Simulation summary

Compound & Case & Theory & Remark & Initial-state O 1s CLS vs O bonded to O in O$_{3}$(g) [eV] \\
\hline
hydroxylated α-cristobalite SiO$_{2}$(101) (single silanols, 4.9 OH/nm²) & O atom (in C7H9MgO3; bonded to C and O; one of 2 alike) of the adsorbed product of the step O-Mg(EtCp)* + O3 → O-Mg(EtCpO3)* (earlier: Mg(EtCp)2 binds at O-H and loses EtCp as EtCpH), θ = 0.61 nm⁻² & r2SCAN ΔSCF on r2SCAN+rVV10 geometries & not checked against measurements; the product may have lower forms & -2.06 \\